First-principles data

Q: What does DFT (LDA) give for diamond-cubic Ge?
A: The electronic density of states near the Fermi level (within about 0.2 eV) is 0.015 states/eV per atom.

Q: What does DFT-r2SCAN give for CdHgSe2 in P4/mmm (started as Amm2)?
A: The electronic density of states near the Fermi level (within about 0.2 eV) is 0.297 states/eV per atom, the mean magnitude of the group velocity on the Fermi surface is 5.398 10⁵ m/s and the E − E(P4/mmm) is 0.00 meV atom⁻¹.

Task: estimate the rev-vdW-DF2 result for VHfSe₂S₂ in P3m1.
Answer: electronic density of states near the Fermi level (within about 0.2 eV) 0.328 states/eV per atom, electron spin polarization in an energy window around EF 74.75 % and maximum spin magnetic moment on a single atom 1.148 μ_B

Q: What does DFT-PBEsol give for TiVO4 in Cmmm (+2.4% biaxial strain in the (100) plane)?
A: The electronic density of states near the Fermi level (within about 0.2 eV) is 0.518 states/eV per atom, the electron spin polarization in an energy window around EF is 99.25 %, the maximum spin magnetic moment on a single atom is 0.928 μ_B, the strain-induced change in total energy is 19.54 meV atom⁻¹ and the mean in-plane stress σ∥ (positive = tensile) is 12.67 GPa.

Q: What does DFT-PBEsol give for LiNiO2 in C2/m (+1.5% biaxial strain in the (100) plane) (remark: doubtful)?
A: The electronic density of states near the Fermi level (within about 0.2 eV) is 0.327 states/eV per atom and the mean in-plane stress σ∥ (positive = tensile) is 3.729 GPa.

Q: What does WC give for Li2CoSe2 in P-4m2 (remark: not the ground state)?
A: The electronic density of states near the Fermi level (within about 0.2 eV) is 0.543 states/eV per atom, the electron spin polarization in an energy window around EF is -26.36 % and the maximum spin magnetic moment on a single atom is 2.030 μ_B.

Task: estimate the DFT-PBEsol result for ordered W₀.₅Mo₀.₅N in P6₃/mmc ((0001) in-plane biaxial strain of -1.6%).
Answer: electronic density of states near the Fermi level (within about 0.2 eV) 0.340 states/eV per atom, strain-induced change in total energy 12.95 meV atom⁻¹ and mean in-plane stress σ∥ (positive = tensile) -13.47 GPa

Q: What does rev-vdW-DF2 give for CuSnO₂ in P4mm?
A: The electronic density of states near the Fermi level (within about 0.2 eV) is 0.402 states/eV per atom and the mean magnitude of the group velocity on the Fermi surface is 3.423 10⁵ m/s.